First-principles data

[r2SCAN+rVV10] Al5Nb3O12 in P6_3/mmc: bulk modulus = 250 GPa
[r2SCAN+rVV10] K2Mg3Te4 in P1: largest longitudinal piezoelectric stress coefficient = 0.10 C/m², largest longitudinal piezoelectric strain coefficient = 4.2 pC/N, largest longitudinal piezoelectric voltage coefficient = 58.1 mV m/N, largest piezoelectric shear coefficient = 8.4 pC/N, hydrostatic piezoelectric coefficient = 1.7 pC/N, largest coupling of a longitudinal thickness vibration = 0.4 %
[r²SCAN] B4CoMg in Pbam, (111) face, no spin: surface energy = 2.3 J/m2
[the Boltzmann equation for a metal (on r2SCAN's electron-phonon coupling, with PBEsol's spin-orbit correction)] In3Na2ScTe6 in P-3m1, spin-orbit: if heavy: phonon-limited resistivity at 300 K in r2SCAN, with any correction for spin-orbit coupling = 63.40 μΩ cm, phonon-limited resistivity at 300 K along the best direction = 42.73 μΩ cm, ratio of the highest to the lowest resistivity by direction = 46.14, mean free path of electrons at 300 K in r2SCAN, with any correction for spin-orbit coupling = 9.9 nm, Drude lifetime of the electrons at 300 K in r2SCAN, with any correction for spin-orbit coupling = 10.8 fs, resistivity at 300 K of a square wire 8 nm wide in r2SCAN, with any correction for spin-orbit coupling = 67.2 μΩ cm